* MgZn3Se4 [P-43m], I on Se's site, an ordered alloy: DFT-HSE06 (remark: this method missed its lab check) highest stable charge 1 e, lowest stable charge 0.00 e
* reconstructed bare monoclinic HfO2(001) with O then replaced by 2 Cl at 5.7 per nm², recoil ejection of HfCl2 from the surface, kick away from the surface along its normal, on HfCl2 as a whole, 1 Hf-O and 2 Hf-Cl anchoring bonds, Hf 1.98 Å below the topmost atom, 1.06 nm² cell, 0 K: r²SCAN molecular dynamics (remark: not checked against measurements; may be off, as the trajectory didn't conserve energy well) outward kinetic energy left to the HfCl4 once it has escaped (estimated after a recoil of 3.963 eV) 0.04 eV
* Si4O5N2/Si(001), Si dangling bond (backed by three Si, a centre of the Pb family) with added SH near the interface, d_int = 0.9 Å (in Si, from interface #1): DFT-HSE06 (remark: one site in one model; one charge is only metastable; a lower structure may be missing; the passivant also bonds to other atoms; this method missed its lab check) transition level above valence band of Si (+1/0) -1.61 eV
* HCOOH* dissociation to HCO* + OH* on Ir(111) with 3.1 acac/nm² preadsorbed, 1.61 nm² cell, acac: acetylacetonate: harmonic transition-state theory on RPBE//rev-vdW-DF2 (remark: the layer rearranges into a lower form than its reference; the layer has a lower arrangement that the search missed; counts from the reactant's rearranged layer; the top may be too high, as its layer is in a higher form than the reactant's; the search may have missed a lower arrangement of the layer) log10 of the forward rate constant in s⁻¹ (200 °C) -13.5, log10 of the forward rate constant in s⁻¹ (300 °C) -9.3, log10 of the forward rate constant in s⁻¹ (400 °C) -6.3
* outward diffusion of O at the TiN(100) surface, 1.4 O atoms/nm², from its most stable site 2.15 to 4.3 Å deep to that up to 2.15 Å deep: BEEF-vdW + harmonic transition-state theory on rescaled rev-vdW-DF2 geometries and vibrations (remark: not checked against measurements) log10 of the rate constant in s⁻¹ (200 °C) -6.8, log10 of the rate constant in s⁻¹ (300 °C) -3.3, log10 of the rate constant in s⁻¹ (400 °C) -0.9
* lithium-doped ZnTe (F-43m) with a dopant concentration of 2.8×10²⁰ atoms/cm³ (1.56% of the zinc replaced), neutral dopants in a periodic supercell, lattice constants fixed at the undoped r2SCAN+rVV10 values, without SOC: LAK on r²SCAN geometries (remark: not checked against measurements) Fermi level below the valence band edge (undoped host with as many holes in rigid bands) 0.102 eV, density of states at the Fermi level (undoped host with as many holes in rigid bands) 4.2e+21 per eV per cm³
* P21/c ZrO2 with 12.5% of the cations replaced by Ho, charge-balanced by O vacancies at 3.12% site concentration, fully relaxed, single Zr28Ho4O62 SQS: r²SCAN+rVV10 (remark: not checked against measurements; 4f levels left out) theoretical band gap (counting any defect levels) 3.96 eV
* amorphous In-Ga-Zn oxide (In:Ga:Zn = 3:2:1), O atom (bonded to 2 In and 1 Ga at 1.83 to 2.14 Å), defect-free, quenched sample 7: r²SCAN with semicore states (remark: such values missed their lab check; a learned potential made the glass) quadrupole coupling C_Q of ¹⁷O 5.35 MHz
* a-InGaZnO4 (cooling rate 3 K/ps), O atom (bonded to 1 In, 1 Ga and 1 Zn; 2.39 Å from the defect) at an O vacancy with one H 3.4 Å away (charge -1; as H on metal; the missing O was bonded to 2 Ga and 2 Zn; the metals nearest to the vacant site are Zn at 1.3 Å, Zn at 1.6 Å, Ga at 2.3 Å, In at 2.8 Å and Ga at 3.2 Å): DFT-r2SCAN (remark: not checked against measurements; a learned potential made the glass; it may ionize in a larger cell; metals trap two of the electrons, and in HSE06 such forms are almost never as stable as charge +1; without the cell's charged background, about 0.2 eV higher per unit of positive charge; with the core hole its sign may differ) initial-state O 1s binding-energy shift (relative to its element's mean in the defect-free film) 0.29 eV, initial-state O 1s binding-energy shift (relative to the same atom without the defect) 0.30 eV
* combined attack of HF(aq) and H3O⁺(aq) that cleaves the Si–N bond in silicon nitride modeled as the cluster Si(NH2)3-NHSi(OH)3, 3 additional explicit water molecules, 1 M preassociated etchant, associative pathway: LC-ωPBE-D3(BJ)/SMD//B3LYP-D4 (remark: this method missed its lab check; in ωB97M-V/SMD it lies below a neighboring minimum, so is no barrier from that side) Gibbs energy of the fourth transition state relative to the separated reactants (2 H transfers, 25 °C) -112.1 kJ/mol, Gibbs energy of the sixth transition state relative to the separated reactants (H transfer, 25 °C) -143.0 kJ/mol
* Si interstitial defect near the interface between SiO2 and the underlying Si3N4, 2.4 Å into amorphous Si3N4 from interface 1, bonded to 2 N + 1 O + 1 Si at charge +2 and to 2 N + 1 Si at charge -2: DFT-HSE06 (remark: one site in one model; the defect moves or rebonds away from this site; its depth differs with its charge; this method missed its lab check) isotropic Si-29 hyperfine coupling of the atom with the most spin (charge state -1) -679.2 MHz
* the reaction Al(CH3CH(CH2)CH3)3* → Al(CH3CH(CH2)CH3)2* + CH3CH(CH2)CH3* on Al/Ni-terminated NiAl(110) precovered with 1.8 CH2CHCH2 per nm², 1.64 nm² cell: rev-vdW-DF2 (remark: this method missed its lab check on clean surfaces' barriers; the barrier may be too high, as the path starts above the reactants' lowest state; the saddle has no imaginary mode on a rigid slab; the layer rearranges into a higher form than its reference, and a lower one may exist; the clean surface's value is doubtful) energy of the transition state less that on the clean surface, both relative to the gas 0.27 eV
* beta-silicon nitride, titanium atom occupying a silicon lattice site neighboring a silicon antisite on the nitrogen site (TiSi–SiN), charge +2, spin 3/2, on the N site with 3 Si at a mean 1.74 Å, about Cs symmetry, nucleus: Si with 4 N at 1.71 to 1.78 Å, 3.09 Å from the atom with the most spin, mean of 2 alike: DFT-HSE06 (remark: the ground state is unsure) net spin on the atom (in its Voronoi cell) 0.009 electrons, net s spin on the atom (in its PAW sphere) 0.002 electrons, net p spin on the atom (in its PAW sphere) 0.002 electrons, net d spin on the atom (in its PAW sphere) 0.002 electrons
* a-In-Zn-O (cation ratio In:Zn = 1:5), O atom (neighbours Zn at 1.93 Å (which has 4 O), Zn at 1.94 Å (4 O), Zn at 2.01 Å (5 O), Zn at 2.18 Å (5 O)), pristine, quenched model 2, 1 eV broadening, energies calibrated against the measured ZnO peak: r²SCAN with a full core hole (remark: not checked against measurements; a learned potential made the glass) peak cross-section of the O K-edge absorption (1st of 3 peaks) 1.08 Mb, peak cross-section of the O K-edge absorption (2nd of 3 peaks) 1.02 Mb, peak cross-section of the O K-edge absorption (3rd of 3 peaks) 0.47 Mb
* hexagonal niobium disilicide [P6_222], vacancy-assisted nickel migration, Nb-site substitutional–vacancy pair, vacancy also on the Nb site: RPBE on r²SCAN geometries (remark: the same calculation in r2SCAN missed its lab check; an upper bound) activation energy of diffusion at a fixed vacancy concentration 4.19 eV
* MoSi2 [I4/mmm], neutral Si vacancy, removed Si referred to the pure element: RPBE on rescaled r²SCAN geometries (remark: not checked against measurements; vacancy energies converge slowly with the cell's size in this crystal) defect formation energy 2.14 eV
* monoclinic ZrO2 [P21/c], Nb on Zr's site next to a vacancy of O, charge -2, spin 1/2, on the O site with 4 Zr at a mean 2.21 Å, about C1 symmetry, nucleus: Zr with 6 O at 2.02 to 2.35 Å, 3.13 Å from the atom with the most spin: DFT-HSE06 (remark: hardly checked against measurements for such a metal; the isotropic part lacks core polarization) axial ⁹¹Zr hyperfine coupling b (A∥ = a + 2b) -1.02 MHz
* interstitially incorporated C close to where the SiO2 film meets the 4H-SiC(11-20) substrate, 0.7 Å into the amorphous SiO2 from interface 2, bonded to 1 C + 1 O at charge +2, bonded to 1 O + 2 Si at charge -2, Fermi level at the VBM of 4H-SiC, against graphite: DFT-r2SCAN (remark: one site in one model; includes a wider rearrangement of the stack; not checked against measurements) formation energy (charge +1) 1.39 eV, formation energy (charge 0) 1.43 eV, formation energy (charge -1) 4.05 eV
* hafnon (hafnium orthosilicate), nitrogen atom occupying an oxygen lattice site (NO), net spin moment: 0 μB for charge +5, 1 μB for charge +4, metastable defect configuration for charge +4: DD-r²SCAN (remark: it has rearranged away from the named sites; the same atoms are lower as another defect; a lower electronic state was found; an unsure charge correction; one vibration describes it poorly; such values missed their lab check) Huang Rhys factor (charge +5, from the geometry of charge +4) 57, effective phonon energy (charge +5, along the +5/+4 configuration coordinate) 65 meV, Huang Rhys factor (charge +4, from the geometry of charge +5) 7.9, effective phonon energy (charge +4, along the +5/+4 configuration coordinate) 59 meV, emission width at 0 K (electron capture at charge +5) 0.41 eV
* gas-phase ion-pair formation e⁻ + PtHMe(cod) → PtH(cod)⁺ + CH3⁻ + e⁻, cod: 1,5-cyclooctadiene: B2GP-PLYP-D3(BJ)//ωB97X-D3(BJ) (remark: not checked against measurements) thermochemical threshold energy at 0 K 9.20 eV
* Bi at the bcc Mo Σ17 (530)[001] symmetric tilt grain boundary, 0.87 nm² per solute atom: DFT-PBEsol (remark: only its sign in r2SCAN was checked against measurements) Rice-Wang change in the work of separation per solute atom (negative if embrittling) (solute at its most stable site on either fracture surface) -3.22 eV
* the reaction Si3H8* → SiH3SiH2* + SiH3* on Ni/Si-terminated NiSi(111) precovered with 1.3 iPr-amd per nm², 1.54 nm² cell, iPr-amd: N,N'-diisopropylacetamidinate: rev-vdW-DF2 (remark: this method missed its lab check on clean surfaces' barriers; the layer rearranges into a higher form than its reference, and a lower one may exist) reverse activation barrier from the separately adsorbed products 1.96 eV, energy of the transition state relative to the gas-phase reactant -0.01 eV
* short-circuited Ru(0001)/HfO2(111)/Ru(0001) capacitor with a polar Pca2_1 film, 6 cation planes thick, hcp Ru strained to fit the film, abrupt single-domain model, polarization counted from cubic fluorite, with 1/2 H added for each outermost cation at its top interface, at the top electrode: PBEsol with a finer k-mesh on r²SCAN+rVV10 geometries (remark: the same calculation in r2SCAN+rVV10 missed its lab check; includes any change in the interface's bonding) change in the electron barrier on polarization switching (pointing away from the electrode minus toward it) 0.02 eV
* a-In-Ga-O (cation ratio In:Ga = 1:2), Ga atom (neighbours O at 1.85, 1.87 and 1.88 Å; H at 1.60 Å; nearest metal Ga at 3.06 Å; 1.6 Å from the defect) at an O vacancy holding one H (charge +1; as H on metal; the missing O was bonded to 1 In and 2 Ga; nearest metals Ga at 1.8 Å, Ga at 1.9 Å, In at 2.1 Å, Ga at 3.0 Å and Ga at 3.3 Å): LAK on r²SCAN geometries (remark: such values missed their lab check; a learned potential made the glass) quadrupole coupling C_Q of ⁷¹Ga 16.3 MHz, field-gradient asymmetry η 0.56